First-principles data

FeNiPt5 (space group Imm2) | r2SCAN meta-GGA | calculated band gap 0.00 eV